AuAlWO6 (No. 57) / r²SCAN / D_calc: 7.28 g/cm³ / decomposition energy (negative if stable): 63 meV per atom / cohesive energy per atom: 5.48 eV per atom
Ni5Ga6 (Immm) / r²SCAN / D_calc: 8.51 g/cm³ / cohesive energy per atom: 4.03 eV per atom / electronic DOS g(E_F): 0.398 per eV per atom
ScAlZrSe5 (No. 12) / r2SCAN+rVV10 / D_calc: 4.54 g/cm³ / decomposition energy (negative if stable): 31 meV per atom / cohesive energy per atom: 4.92 eV per atom
SrCe5Ni3 (No. 11) / r²SCAN / D_calc: 7.23 g/cm³ / decomposition energy (negative if stable): 75 meV per atom / cohesive energy per atom: 4.14 eV per atom / electronic DOS g(E_F): 0.34 per eV per atom
Mg3NTe2 (No. 25) / r2SCAN+rVV10 / D_calc: 3.89 g/cm³ / decomposition energy (negative if stable): 75 meV per atom / cohesive energy per atom: 3.42 eV per atom
TiTa3C (No. 6) / r²SCAN / D_calc: 13.01 g/cm³ / decomposition energy (negative if stable): 76 meV per atom / cohesive energy per atom: 7.60 eV per atom / electronic DOS g(E_F): 0.75 per eV per atom
Fe2HfSe4 (No. 2) / r2SCAN+rVV10 / D_calc: 6.17 g/cm³ / decomposition energy (negative if stable): 22 meV per atom / cohesive energy per atom: 4.76 eV per atom
Y2Pt3Si (No. 14) / r²SCAN / D_calc: 11.31 g/cm³ / decomposition energy (negative if stable): 47 meV per atom / cohesive energy per atom: 6.25 eV per atom / electronic DOS g(E_F): 0.44 per eV per atom
Ag3F8 (No. 14) / r²SCAN / D_calc: 5.29 g/cm³ / decomposition energy (negative if stable): -5 meV per atom / cohesive energy per atom: 2.63 eV per atom
AuAl5Si4 (No. 6) / r²SCAN / D_calc: 3.85 g/cm³ / decomposition energy (negative if stable): 185 meV per atom / cohesive energy per atom: 3.96 eV per atom / electronic DOS g(E_F): 0.21 per eV per atom
FeNi4Al6 (No. 71) / r²SCAN / D_calc: 5.44 g/cm³ / decomposition energy (negative if stable): 53 meV per atom / cohesive energy per atom: 4.62 eV per atom / electronic DOS g(E_F): 0.29 per eV per atom
Hf3V7MnAl (P3m1) / r²SCAN / D_calc: 8.30 g/cm³ / decomposition energy (negative if stable): 118 meV per atom / cohesive energy per atom: 4.91 eV per atom / electronic DOS g(E_F): 0.94 per eV per atom
Al2Ti3O5 (No. 12) / r2SCAN+U / D_calc: 4.30 g/cm³ / decomposition energy (negative if stable): 272 meV per atom / electronic DOS g(E_F): 0.32 per eV per atom
SiB2O5 (P212121) / r²SCAN / D_calc: 2.78 g/cm³ / decomposition energy (negative if stable): 82 meV per atom / cohesive energy per atom: 6.51 eV per atom
GeWTe3 (No. 149) / r2SCAN+rVV10 / D_calc: 7.84 g/cm³ / decomposition energy (negative if stable): 37 meV per atom / cohesive energy per atom: 4.05 eV per atom
WOs9 (No. 194) / r²SCAN / D_calc: 22.19 g/cm³ / decomposition energy (negative if stable): -2 meV per atom / cohesive energy per atom: 8.14 eV per atom / electronic DOS g(E_F): 0.56 per eV per atom
Co2Pd14S7 (No. 42) / r²SCAN / D_calc: 8.53 g/cm³ / decomposition energy (negative if stable): 26 meV per atom / cohesive energy per atom: 4.10 eV per atom / electronic DOS g(E_F): 0.27 per eV per atom
BaY2WTe6 (No. 2) / r²SCAN / D_calc: 5.73 g/cm³ / decomposition energy (negative if stable): 77 meV per atom / cohesive energy per atom: 4.44 eV per atom / electronic DOS g(E_F): 0.17 per eV per atom
CuNi2CrO6 (No. 166) / r2SCAN+U / D_calc: 5.31 g/cm³ / decomposition energy (negative if stable): 286 meV per atom / electronic DOS g(E_F): 0.52 per eV per atom
Ca3MgTcO6 (No. 167) / r²SCAN / D_calc: 4.19 g/cm³ / decomposition energy (negative if stable): 55 meV per atom / cohesive energy per atom: 5.60 eV per atom
InReS3 (R3) / r2SCAN+rVV10 / D_calc: 5.35 g/cm³ / decomposition energy (negative if stable): 156 meV per atom / cohesive energy per atom: 4.51 eV per atom
CuInZrTe4 (No. 6) / r2SCAN+rVV10 / D_calc: 5.88 g/cm³ / decomposition energy (negative if stable): 128 meV per atom / cohesive energy per atom: 3.77 eV per atom / electronic DOS g(E_F): 0.21 per eV per atom
Lu2Zn2O5 (No. 62) / r²SCAN / D_calc: 8.52 g/cm³ / decomposition energy (negative if stable): 112 meV per atom / cohesive energy per atom: 5.63 eV per atom
Sc2Al (No. 194) / r²SCAN / D_calc: 3.04 g/cm³ / cohesive energy per atom: 4.26 eV per atom / electronic DOS g(E_F): 0.902 per eV per atom
ZrNbAl (No. 47), no spin / r²SCAN / D_calc: 6.23 g/cm³ / cohesive energy per atom: 5.61 eV per atom / electronic DOS g(E_F): 0.629 per eV per atom
ZnInGeN3 (No. 9) / r²SCAN / D_calc: 6.46 g/cm³ / decomposition energy (negative if stable): 46 meV per atom / cohesive energy per atom: 3.90 eV per atom
PtWSe3 (No. 14) / r2SCAN+rVV10 / D_calc: 9.51 g/cm³ / decomposition energy (negative if stable): 77 meV per atom / cohesive energy per atom: 4.97 eV per atom
MoBr3 (No. 70) / r2SCAN+U+rVV10 / D_calc: 4.80 g/cm³; vs experiment: MoBr3 (phase not stated): density = 4.89 g/cm³
Sc2TiAl (Cmcm) / r²SCAN / D_calc: 3.41 g/cm³ / decomposition energy (negative if stable): 41 meV per atom / cohesive energy per atom: 4.34 eV per atom / electronic DOS g(E_F): 0.73 per eV per atom
NiCuAuSe (No. 71) / r2SCAN+rVV10 / D_calc: 10.69 g/cm³ / decomposition energy (negative if stable): 160 meV per atom / cohesive energy per atom: 3.94 eV per atom / electronic DOS g(E_F): 0.23 per eV per atom
Bi3SbTe6 (No. 12) / r2SCAN+rVV10 / D_calc: 7.28 g/cm³ / decomposition energy (negative if stable): -2 meV per atom / cohesive energy per atom: 2.78 eV per atom
TcFe2P (I-4) / r²SCAN / D_calc: 8.29 g/cm³ / decomposition energy (negative if stable): 57 meV per atom / cohesive energy per atom: 5.03 eV per atom / electronic DOS g(E_F): 0.58 per eV per atom